Within r2SCAN+rVV10, the reaction [C6H5N]H* + InCp → [C6H5N]In* + CpH (InCp = (cyclopentadienyl)indium) at a full inhibitor layer of aniline (bound by aniline → C6H6N* + ½ H2; 4.5 per nm²), less one molecule per cell, on bare TiN(100) (1.78 nm² cell) (remark: not checked against measurements; its electronic state is in doubt) is found to have a ΔE‡ (from the adsorbed state) of 1.38 eV. The reaction O-H* + Hf(OiPr)4 → O-Hf(OiPr)3* + iPrOH (Hf(OiPr)4 = tetraisopropoxohafnium) at a full inhibitor layer of aniline (bound by aniline + OH* → C6H6N* + H2O; 4.2 per nm²) on amorphous HfO2 with 6.7 OH/nm² (1.19 nm² cell) was studied in r2SCAN+rVV10 (remark: not checked against measurements; a surface atom is drawn up, over an unknown barrier; an unconfirmed saddle; crowded by its periodic images; one patch of a glass that a learned potential made), where its ΔE‡ (from the adsorbed state) equals 1.75 eV.